formula	symmetry	system	functional	remark	result
Zr2IrP	P21/m	-	r2SCAN+rVV10	-	average DOS within approximately ±0.2 eV of the Fermi level 0.630 states/eV per atom
Ca2Mg4Zn	R-3m	(0001) surface, 14.8 Å film	HSEsol	-	average DOS within approximately ±0.2 eV of the Fermi level 0.575 states/eV per atom
TiRh2Al3	P4/mmm	-	r2SCAN+SOC	-	average DOS within approximately ±0.2 eV of the Fermi level 0.384 states/eV per atom
Ti4IrAu (110)	P4/mmm	8.6 Å film	HSEsol	-	average DOS within approximately ±0.2 eV of the Fermi level 0.605 states/eV per atom
CuGaSn	R-3m	-	r²SCAN	-	average DOS within approximately ±0.2 eV of the Fermi level 0.343 states/eV per atom
Co5NiGa6	-	(010) film, about 12 Å thick ({110} on the underlying cubic axes), with Ru for the outermost Co	mBEEF	-	average DOS within approximately ±0.2 eV of the Fermi level 0.531 states/eV per atom
CaTaIr	P4/nmm	(100) surface, 4.5 Å film	BEEF-vdW	-	average DOS within approximately ±0.2 eV of the Fermi level 1.370 states/eV per atom
HfTi2N2	Immm	-	GGA-PBEsol	-	average DOS within approximately ±0.2 eV of the Fermi level 0.385 states/eV per atom
MgSc3Pd2 (110)	P4/mmm	11.9 Å film	r²SCAN	-	average DOS within approximately ±0.2 eV of the Fermi level 0.853 states/eV per atom
La6AlSb2	-	(10-10) slab, about 7 Å thick (on the ordered crystal's own axes)	BLYP	-	average DOS within approximately ±0.2 eV of the Fermi level 1.525 states/eV per atom
Sc5Rh4Sn	P4/mmm	(110) surface, 4.4 Å film	HSE	doubtful	average DOS within approximately ±0.2 eV of the Fermi level 0.484 states/eV per atom
La3GeS2	P-3m1	(11-20) surface, 4.2 Å film	HSE	doubtful	average DOS within approximately ±0.2 eV of the Fermi level 0.380 states/eV per atom
LaAgCu	-	(110) slab, about 8 Å thick (on the ordered crystal's own axes), with Y for the outermost La	r²SCAN	-	average DOS within approximately ±0.2 eV of the Fermi level 0.635 states/eV per atom
TiVCrMn (110)	F-43m	8.2 Å film	r2SCAN-L	-	average DOS within approximately ±0.2 eV of the Fermi level 1.305 states/eV per atom
TaMoS3Te	P2/m	free-standing 2D crystal, 3 layers	LDA	-	average DOS within approximately ±0.2 eV of the Fermi level 0.522 states/eV per atom
Hf4GaGeC2	P-6m2	(11-20) surface, 6.5 Å film	r²SCAN	-	average DOS within approximately ±0.2 eV of the Fermi level 0.564 states/eV per atom
IrPt	I41/amd	(001) surface, 11.6 Å film	optPBE-vdW	-	average DOS within approximately ±0.2 eV of the Fermi level 1.393 states/eV per atom
BaGa3Al (100)	I4mm	11.4 Å film	N12	doubtful	average DOS within approximately ±0.2 eV of the Fermi level 0.474 states/eV per atom
Au3Ag2In2 (001)	C2/m	12.9 Å film	r²SCAN	-	average DOS within approximately ±0.2 eV of the Fermi level 0.284 states/eV per atom
TiMo4 (0001)	R-3m	13.6 Å film	MGGAC	-	average DOS within approximately ±0.2 eV of the Fermi level 0.626 states/eV per atom
SrAg2Zn2	P4/nmm	-	HISS	-	average DOS within approximately ±0.2 eV of the Fermi level 0.407 states/eV per atom
V3CrMn (001)	Cmcm	4.0 Å film	r2SCAN+rVV10	-	average DOS within approximately ±0.2 eV of the Fermi level 1.366 states/eV per atom
Co2Pt2Ni3 (100)	C2/m	8.0 Å film	HSE	-	average DOS within approximately ±0.2 eV of the Fermi level 0.314 states/eV per atom; electron spin polarization in an energy window around EF -21.56 %; maximum atom-resolved spin moment 2.396 μ_B
Ti6MoCo5	Immm	(001) surface, 18.8 Å film	GGA-PBEsol	-	average DOS within approximately ±0.2 eV of the Fermi level 0.800 states/eV per atom; electron spin polarization in an energy window around EF 4.65 %; maximum atom-resolved spin moment 0.451 μ_B
La2Sb (100)	I4/mmm	6.9 Å film	GGA-PBEsol	-	average DOS within approximately ±0.2 eV of the Fermi level 1.506 states/eV per atom
Pd2Ni2Zn3	R-3m	-	r²SCAN	-	average DOS within approximately ±0.2 eV of the Fermi level 0.488 states/eV per atom
Fe3Al2	Fdd2	-	r²SCAN	-	average DOS within approximately ±0.2 eV of the Fermi level 0.522 states/eV per atom; electron spin polarization in an energy window around EF -51.68 %; maximum atom-resolved spin moment 2.486 μ_B
Au4Cu2Zn3	-	(001) slab, about 12 Å thick (on the ordered crystal's own axes), with Ag for the outermost Au	HSE	-	average DOS within approximately ±0.2 eV of the Fermi level 0.228 states/eV per atom
Ta4Mo3 (0001)	R-3m	13.1 Å film	WC	-	average DOS within approximately ±0.2 eV of the Fermi level 0.862 states/eV per atom
IrGe	Pnma	-	GGA-PBEsol	-	average DOS within approximately ±0.2 eV of the Fermi level 0.579 states/eV per atom
HfPdNi	I4mm	(110) surface, 11.6 Å film	GGA-PBEsol	-	average DOS within approximately ±0.2 eV of the Fermi level 0.635 states/eV per atom
NiAu5 (100)	C2/m	4.4 Å film	GGA-PBEsol	doubtful: the cell's symmetry or starting geometry may have kept it from a lower structure	average DOS within approximately ±0.2 eV of the Fermi level 0.740 states/eV per atom